Simulation summary

r²SCAN gives CsYHgSe3 (Cmcm) a cohesive energy of 3.60 eV per atom.